| Formula | System | Method | Remark | Harmonic Gibbs free energy of adsorption at 10 Pa and 200 °C [eV] | Harmonic Gibbs free energy of adsorption at 10 Pa and 300 °C [eV] | Harmonic Gibbs free energy of adsorption at 10 Pa and 400 °C [eV] |
|---|---|---|---|---|---|---|
| CH2CHCCH/Ir(100) adsorption system | - | r²SCAN+rVV10//rev-vdW-DF2 | the same calculation in rev-vdW-DF2 missed its lab check on binding energies | -3.52 | -3.20 | -2.89 |
| adsorbed CH3CH(CH3)CH3 on Al/Ru-terminated RuAl(110) | - | r²SCAN+rVV10//rev-vdW-DF2 | the same calculation in rev-vdW-DF2 missed its lab check on binding energies; the slab's lower magnetic state isn't used | 0.46 | 0.68 | 0.91 |
| C6H6/Pt(111) adsorption system | - | optB88-vdW//rev-vdW-DF2 | the same calculation in rev-vdW-DF2 missed its lab check on binding energies | -0.48 | -0.20 | 0.08 |
| Al(N(CH3)2)2Cl adsorbed on Al-terminated D023-ZrAl3(110) | - | RPBE//rev-vdW-DF2 | the same calculation in rev-vdW-DF2 missed its lab check on binding energies | 0.08 | 0.40 | 0.71 |
| adsorbed SiF2 on ZrSi2(021) (axes c < a < b) with Si termination | - | optB88-vdW//rev-vdW-DF2 | the same calculation in rev-vdW-DF2 missed its lab check on binding energies | -0.74 | -0.49 | -0.24 |
| Al(C2H5)2I adsorbed on the Al/Cu-terminated (101) surface of θ-CuAl2 | - | optB88-vdW//rev-vdW-DF2 | the same calculation in rev-vdW-DF2 missed its lab check on binding energies; a bond is so stretched that an adsorbate may be little more than its pieces | -0.45 | -0.19 | 0.06 |
| EtCpH adsorbed on the Rh(100) surface | EtCpH: 1-ethylcyclopentadiene | rev-vdW-DF2 | this method missed its lab check on binding energies | -1.29 | -1.00 | -0.71 |
| SiH3CH3–MoSi2(110) adsorption system (tetragonal substrate, molybdenum/silicon surface termination) | - | rev-vdW-DF2 | this method missed its lab check on binding energies | -0.25 | -0.01 | 0.23 |
| Al(EtCp) adsorbed on Al-terminated Ni2Al3(10-11) | - | r²SCAN+rVV10//rev-vdW-DF2 | the same calculation in rev-vdW-DF2 missed its lab check on binding energies | -0.79 | -0.53 | -0.26 |
| adsorbed O2 on Si–Ti-terminated C54-TiSi2(131) (lattice constants ordered a < b < c) | - | r²SCAN+rVV10//rev-vdW-DF2 | the same calculation in rev-vdW-DF2 missed its lab check on binding energies; some starts fell apart, so it may be short-lived | -1.90 | -1.65 | -1.41 |
| adsorbed HfI3 on Hf/N-terminated HfN(100) | - | r²SCAN+rVV10//rev-vdW-DF2 | the same calculation in rev-vdW-DF2 missed its lab check on binding energies | -3.68 | -3.39 | -3.10 |
| Al(Me-amd)Cl2 adsorbed on Al-terminated NiAl(100) | Me-amd: N,N'-dimethylacetamidinate | r²SCAN+rVV10//rev-vdW-DF2 | the same calculation in rev-vdW-DF2 missed its lab check on binding energies | -2.02 | -1.67 | -1.31 |
| HiPr-amd adsorbed on Ni/Si-terminated NiSi(010) (axes b < a < c) | HiPr-amd: N,N'-diisopropylacetamidine | optB88-vdW//rev-vdW-DF2 | the same calculation in rev-vdW-DF2 missed its lab check on binding energies | -0.79 | -0.45 | -0.11 |